Computed values

Rh3GdC in Pm-3m, no. 221 was studied in r²SCAN, where its bare plasma frequency ω_pl equals 2.29 eV, its v_F,rms equals 5.13 ×10⁵ m/s and its interconnect figure of merit ρλ equals 57.1 ×10⁻¹⁶ Ω m².

Within r²SCAN, Sn2Ta5Ti in P-4m2, no. 115 is found to have a bare plasma frequency ω_pl of 2.84 eV, a v_F,rms of 2.29 ×10⁵ m/s, an interconnect figure of merit ρλ of 15.8 ×10⁻¹⁶ Ω m², a smallest principal plasma frequency of 2.75 eV, a maximum Drude plasma frequency of 3.01 eV and a figure of merit ρλ along the optimal transport axis of 14.4 ×10⁻¹⁶ Ω m².

Within r²SCAN, AlCuNiZr in F-43m, no. 216 is found to have a bare plasma frequency ω_pl of 3.48 eV, a v_F,rms of 4.12 ×10⁵ m/s and an interconnect figure of merit ρλ of 17.3 ×10⁻¹⁶ Ω m².

AuNiTe2 in R-3m, no. 166 was studied in r2SCAN+rVV10, where its bare plasma frequency ω_pl equals 3.38 eV, its v_F,rms equals 6.53 ×10⁵ m/s, its interconnect figure of merit ρλ equals 28.8 ×10⁻¹⁶ Ω m², its smallest principal plasma frequency equals 0.99 eV, its maximum Drude plasma frequency equals 4.08 eV and its figure of merit ρλ along the optimal transport axis equals 19.9 ×10⁻¹⁶ Ω m².

Within r²SCAN, Pd4ZrSc3 in R-3m, no. 166 is found to have a bare plasma frequency ω_pl of 4.91 eV, a v_F,rms of 4.78 ×10⁵ m/s, an interconnect figure of merit ρλ of 10.6 ×10⁻¹⁶ Ω m², a smallest principal plasma frequency of 4.60 eV, a maximum Drude plasma frequency of 5.06 eV and a figure of merit ρλ along the optimal transport axis of 10.1 ×10⁻¹⁶ Ω m².

Mg5Y6Ge in Cmmm, no. 65 was studied in r²SCAN, where its bare plasma frequency ω_pl equals 2.41 eV, its v_F,rms equals 2.61 ×10⁵ m/s, its interconnect figure of merit ρλ equals 23.8 ×10⁻¹⁶ Ω m², its smallest principal plasma frequency equals 2.13 eV, its maximum Drude plasma frequency equals 2.78 eV and its figure of merit ρλ along the optimal transport axis equals 18.2 ×10⁻¹⁶ Ω m².

NiAsO2 in R-3m, no. 166 was studied in r2SCAN+U, where its bare plasma frequency ω_pl equals 5.11 eV, its v_F,rms equals 7.39 ×10⁵ m/s, its interconnect figure of merit ρλ equals 15.0 ×10⁻¹⁶ Ω m², its smallest principal plasma frequency equals 3.64 eV, its maximum Drude plasma frequency equals 5.70 eV and its figure of merit ρλ along the optimal transport axis equals 13.0 ×10⁻¹⁶ Ω m².

ZnNi6MgN2 in Fm-3m, no. 225 was studied in r²SCAN, where its bare plasma frequency ω_pl equals 3.43 eV, its v_F,rms equals 3.14 ×10⁵ m/s and its interconnect figure of merit ρλ equals 14.3 ×10⁻¹⁶ Ω m².

Within r2SCAN+rVV10, BiCoLa3 in I4/mcm, no. 140 is found to have a bare plasma frequency ω_pl of 2.52 eV, a v_F,rms of 3.67 ×10⁵ m/s, an interconnect figure of merit ρλ of 31.5 ×10⁻¹⁶ Ω m², a smallest principal plasma frequency of 2.45 eV, a maximum Drude plasma frequency of 2.64 eV and a figure of merit ρλ along the optimal transport axis of 27.9 ×10⁻¹⁶ Ω m².

Ir3Rh3Y2B4 in P2/m, no. 10 was studied in r²SCAN, where its bare plasma frequency ω_pl equals 4.40 eV, its v_F,rms equals 5.55 ×10⁵ m/s, its interconnect figure of merit ρλ equals 15.0 ×10⁻¹⁶ Ω m², its smallest principal plasma frequency equals 2.80 eV, its maximum Drude plasma frequency equals 6.47 eV and its figure of merit ρλ along the optimal transport axis equals 7.32 ×10⁻¹⁶ Ω m².

Within r²SCAN, Mg4Ag5In in P4/mmm is found to have a bare plasma frequency ω_pl of 7.17 eV, a v_F,rms of 11.9 ×10⁵ m/s, an interconnect figure of merit ρλ of 11.9 ×10⁻¹⁶ Ω m², a smallest principal plasma frequency of 6.43 eV, a maximum Drude plasma frequency of 7.52 eV and a figure of merit ρλ along the optimal transport axis of 10.9 ×10⁻¹⁶ Ω m².

Zn4AuSr5 in P4/mmm, no. 123 was studied in r²SCAN, where its bare plasma frequency ω_pl equals 4.57 eV, its v_F,rms equals 5.85 ×10⁵ m/s, its interconnect figure of merit ρλ equals 15.6 ×10⁻¹⁶ Ω m², its smallest principal plasma frequency equals 4.37 eV, its maximum Drude plasma frequency equals 4.67 eV and its figure of merit ρλ along the optimal transport axis equals 14.1 ×10⁻¹⁶ Ω m².

Within r²SCAN, Al2MgSi2 in P-3m1, no. 164 is found to have a bare plasma frequency ω_pl of 1.85 eV, a v_F,rms of 4.33 ×10⁵ m/s, an interconnect figure of merit ρλ of 67.2 ×10⁻¹⁶ Ω m², a smallest principal plasma frequency of 1.79 eV, a maximum Drude plasma frequency of 1.95 eV and a figure of merit ρλ along the optimal transport axis of 59.2 ×10⁻¹⁶ Ω m².

Within r²SCAN, Sr2CuGe3 in Fmmm is found to have a bare plasma frequency ω_pl of 1.73 eV, a v_F,rms of 4.70 ×10⁵ m/s, an interconnect figure of merit ρλ of 78.8 ×10⁻¹⁶ Ω m², a smallest principal plasma frequency of 1.33 eV, a maximum Drude plasma frequency of 1.92 eV and a figure of merit ρλ along the optimal transport axis of 65.0 ×10⁻¹⁶ Ω m².

Pd4LaSb2 in P42/mnm, no. 136 was studied in r²SCAN, where its bare plasma frequency ω_pl equals 3.52 eV, its v_F,rms equals 4.28 ×10⁵ m/s, its interconnect figure of merit ρλ equals 18.9 ×10⁻¹⁶ Ω m², its smallest principal plasma frequency equals 2.84 eV, its maximum Drude plasma frequency equals 4.58 eV and its figure of merit ρλ along the optimal transport axis equals 12.0 ×10⁻¹⁶ Ω m².

Within r²SCAN, Ca8Rh2Pt in Cm is found to have a bare plasma frequency ω_pl of 2.56 eV, a v_F,rms of 3.39 ×10⁵ m/s, an interconnect figure of merit ρλ of 26.8 ×10⁻¹⁶ Ω m², a smallest principal plasma frequency of 2.29 eV, a maximum Drude plasma frequency of 2.98 eV and a figure of merit ρλ along the optimal transport axis of 20.7 ×10⁻¹⁶ Ω m².

Within r²SCAN, ZrGeAs in Pnma is found to have a bare plasma frequency ω_pl of 3.45 eV, a v_F,rms of 4.24 ×10⁵ m/s, an interconnect figure of merit ρλ of 18.6 ×10⁻¹⁶ Ω m², a smallest principal plasma frequency of 2.29 eV, a maximum Drude plasma frequency of 3.94 eV and a figure of merit ρλ along the optimal transport axis of 13.6 ×10⁻¹⁶ Ω m².

GaNi14P in P4/mmm, no. 123 was studied in r²SCAN, where its bare plasma frequency ω_pl equals 3.66 eV, its v_F,rms equals 2.17 ×10⁵ m/s, its interconnect figure of merit ρλ equals 11.0 ×10⁻¹⁶ Ω m², its smallest principal plasma frequency equals 3.37 eV, its maximum Drude plasma frequency equals 3.79 eV and its figure of merit ρλ along the optimal transport axis equals 10.4 ×10⁻¹⁶ Ω m².

Sn3Ni12W in P4/mmm, no. 123 was studied in r²SCAN, where its bare plasma frequency ω_pl equals 2.15 eV, its v_F,rms equals 1.78 ×10⁵ m/s, its interconnect figure of merit ρλ equals 21.0 ×10⁻¹⁶ Ω m², its smallest principal plasma frequency equals 1.18 eV, its maximum Drude plasma frequency equals 2.50 eV and its figure of merit ρλ along the optimal transport axis equals 15.6 ×10⁻¹⁶ Ω m².

Within r²SCAN, Ga2Ag4Mg3 in C2/m, no. 12 is found to have a bare plasma frequency ω_pl of 6.54 eV, a v_F,rms of 10.5 ×10⁵ m/s, an interconnect figure of merit ρλ of 12.6 ×10⁻¹⁶ Ω m², a smallest principal plasma frequency of 5.96 eV, a maximum Drude plasma frequency of 6.96 eV and a figure of merit ρλ along the optimal transport axis of 11.6 ×10⁻¹⁶ Ω m².

Hf6IrAl2 in P-62m was studied in r²SCAN, where its bare plasma frequency ω_pl equals 3.74 eV, its v_F,rms equals 3.55 ×10⁵ m/s, its interconnect figure of merit ρλ equals 13.6 ×10⁻¹⁶ Ω m², its smallest principal plasma frequency equals 2.17 eV, its maximum Drude plasma frequency equals 5.71 eV and its figure of merit ρλ along the optimal transport axis equals 6.73 ×10⁻¹⁶ Ω m².

Ba4SrNb3O12 in Im-3m was studied in r²SCAN, where its bare plasma frequency ω_pl equals 1.57 eV, its v_F,rms equals 2.34 ×10⁵ m/s, its interconnect figure of merit ρλ equals 48.0 ×10⁻¹⁶ Ω m² and its degree of spin polarization of the current equals 90 %.

Within r²SCAN, Pt5Be4Zn in P4/mmm is found to have a bare plasma frequency ω_pl of 6.68 eV, a v_F,rms of 11.6 ×10⁵ m/s, an interconnect figure of merit ρλ of 13.9 ×10⁻¹⁶ Ω m², a smallest principal plasma frequency of 6.34 eV, a maximum Drude plasma frequency of 7.31 eV and a figure of merit ρλ along the optimal transport axis of 10.9 ×10⁻¹⁶ Ω m².

Within r²SCAN, Pd3Mg2Y2 in C2/m, no. 12 is found to have a bare plasma frequency ω_pl of 4.25 eV, a v_F,rms of 4.91 ×10⁵ m/s, an interconnect figure of merit ρλ of 14.9 ×10⁻¹⁶ Ω m², a smallest principal plasma frequency of 3.89 eV, a maximum Drude plasma frequency of 4.62 eV and a figure of merit ρλ along the optimal transport axis of 13.2 ×10⁻¹⁶ Ω m².

Within r²SCAN, CoSc2 in I4/mmm, no. 139 is found to have a bare plasma frequency ω_pl of 3.15 eV, a v_F,rms of 4.27 ×10⁵ m/s, an interconnect figure of merit ρλ of 22.4 ×10⁻¹⁶ Ω m² and a degree of spin polarization of the current of 100 %.

Ga3Ti2Zr3 in P63/mcm, no. 193 was studied in r²SCAN, where its bare plasma frequency ω_pl equals 2.10 eV, its v_F,rms equals 2.27 ×10⁵ m/s, its interconnect figure of merit ρλ equals 27.0 ×10⁻¹⁶ Ω m², its smallest principal plasma frequency equals 1.80 eV, its maximum Drude plasma frequency equals 2.60 eV and its figure of merit ρλ along the optimal transport axis equals 19.0 ×10⁻¹⁶ Ω m².

Within r²SCAN, Al2Au2Nd in P4/nmm, no. 129 is found to have a bare plasma frequency ω_pl of 5.23 eV, a v_F,rms of 6.78 ×10⁵ m/s, an interconnect figure of merit ρλ of 12.9 ×10⁻¹⁶ Ω m², a smallest principal plasma frequency of 4.21 eV, a maximum Drude plasma frequency of 5.67 eV and a figure of merit ρλ along the optimal transport axis of 11.1 ×10⁻¹⁶ Ω m².

Within r²SCAN, ZrTi4Ni in P4/mmm is found to have a bare plasma frequency ω_pl of 3.53 eV, a v_F,rms of 2.88 ×10⁵ m/s, an interconnect figure of merit ρλ of 12.0 ×10⁻¹⁶ Ω m², a smallest principal plasma frequency of 3.12 eV, a maximum Drude plasma frequency of 3.71 eV and a figure of merit ρλ along the optimal transport axis of 10.6 ×10⁻¹⁶ Ω m².

Within r²SCAN, Sn3Zn6Sr2 in P-62m, no. 189 is found to have a bare plasma frequency ω_pl of 2.89 eV, a v_F,rms of 6.13 ×10⁵ m/s, an interconnect figure of merit ρλ of 37.9 ×10⁻¹⁶ Ω m², a smallest principal plasma frequency of 2.00 eV, a maximum Drude plasma frequency of 4.13 eV and a figure of merit ρλ along the optimal transport axis of 19.1 ×10⁻¹⁶ Ω m².

CuZrHf4 in P4/mmm, no. 123 was studied in r²SCAN, where its bare plasma frequency ω_pl equals 3.66 eV, its v_F,rms equals 3.34 ×10⁵ m/s, its interconnect figure of merit ρλ equals 13.2 ×10⁻¹⁶ Ω m², its smallest principal plasma frequency equals 3.01 eV, its maximum Drude plasma frequency equals 3.95 eV and its figure of merit ρλ along the optimal transport axis equals 11.2 ×10⁻¹⁶ Ω m².

Within r²SCAN, PrPtSb in P63mc is found to have a bare plasma frequency ω_pl of 2.27 eV, a v_F,rms of 4.38 ×10⁵ m/s, an interconnect figure of merit ρλ of 46.9 ×10⁻¹⁶ Ω m², a smallest principal plasma frequency of 1.48 eV, a maximum Drude plasma frequency of 2.58 eV and a figure of merit ρλ along the optimal transport axis of 38.6 ×10⁻¹⁶ Ω m².

Within r²SCAN, AlCuSc in Imma, no. 74 is found to have a bare plasma frequency ω_pl of 4.26 eV, a v_F,rms of 3.76 ×10⁵ m/s, an interconnect figure of merit ρλ of 11.5 ×10⁻¹⁶ Ω m², a smallest principal plasma frequency of 4.05 eV, a maximum Drude plasma frequency of 4.61 eV and a figure of merit ρλ along the optimal transport axis of 10.6 ×10⁻¹⁶ Ω m².